DFT results

Formula & Case & Functional & Remark & E$_{bind}$ (> 0 if bound) relative to interstitial H 3.8 Å into amorphous HfO$_2$, E$_F$ at VBM (a-InGa$_3$Zn$_2$O$_8$) [eV] & Binding energy relative to interstitial H 3.8 Å into amorphous HfO$_2$, bound positive, midgap Fermi level of amorphous InGa$_3$Zn$_2$O$_8$ [eV] & Energy to release H to an interstitial site 3.8 Å into amorphous HfO$_2$, Fermi level at the CBM of amorphous InGa$_3$Zn$_2$O$_8$ [eV] \\
\hline
oxygen-vacancy–hydrogen complex near the interface of an amorphous HfO$_2$ film on amorphous InGa$_3$Zn$_2$O$_8$ & 1.0 Å into the amorphous HfO2 from interface 1 & r2SCAN & one site in one model; includes a wider rearrangement of the stack; a lower structure may be missing; the passivant doesn't stay bonded at the defect; not checked against measurements & -0.39 & -0.39 & -0.39 \\